AgCuMgSiTe4 (Pc) / r2SCAN+rVV10 / Young's modulus E: 46 GPa
(110)-oriented Nb38 O40 W1 surface (P4, tetragonal) / r²SCAN / γ_surf: 1.68 J/m^2
In1 Mn2 N1 (Cmcm, orthorhombic) / r²SCAN / total magnetic moment per atom: 0.00 Bohr magnetons per atom
(010)-oriented Ni1 Sc2 Si6 surface (Cmmm, orthorhombic), treated as non-magnetic / r²SCAN / γ_surf: 1.44 J/m^2
spinel Cd2SiO4, H in an interstitial position / r2SCAN, against HSE06's band edges / H⁺ interstitial formation energy at the top of the valence band (chemical potential from H2 gas): -1.43 eV
O6 Si2 V1 (C2, monoclinic) / r2SCAN+U / density: 2.70 g/cm3 / ΔE vs. competing phases: 93 meV atom⁻¹
As1 Ca3 Cs1 Si1 (P4/nmm, tetragonal) / r²SCAN / density: 2.98 g/cm3 / ΔE vs. competing phases: 79 meV atom⁻¹ / cohesive energy of the solid: 3.15 eV per atom
La6ThUO8Te5 (I4mm) / r²SCAN / mean atomic volume: 22.1 Å³/atom
Al1 Ga1 Zr1 (Cmmm, orthorhombic) / r²SCAN / formation energy per atom: -0.57 eV per atom
Pd2B (Pbcn) / r²SCAN / formation energy per atom: -0.27 eV per atom
Dy5Mo(BO3)6 (P-1), (11-1) surface / the study of adsorption in HSE06 (starting from r2SCAN's structures) / H2O adsorption energy (HSE06): -1.20 eV
(01-12)-oriented Ge1 O4 Si1 surface (P3_121, trigonal) / band alignment in G0W0 (on r2SCAN's bands) / ionization energy (G0W0): 10.54 eV / depth of the G0W0 conduction band minimum below the vacuum level at the most stable surface: 2.34 eV
Po2 S11 Se11 W12 (P3, trigonal) / a fit to the RPA's screening (on r2SCAN's bands) / screening parameter μ: 1.33 Å⁻¹
O2 Te1 (P2_12_12_1, orthorhombic) / r2SCAN+rVV10 / shear modulus of elasticity: 34 GPa / Young's modulus E: 76 GPa [expt.: O2 Te1 (P41212): Young's modulus 45 GPa; O2 Te1 (paratellurite, P41212): shear modulus 20.4 GPa (298 K, isotropic average)]
Ni4GaAl3 (Im-3m) / r²SCAN / total magnetic moment per atom: 0.00 Bohr magnetons per atom
La4 Nd2 O9 (P-3m1, trigonal) / r²SCAN (remark: 4f moments left out) / total magnetic moment per atom: 0.00 Bohr magnetons per atom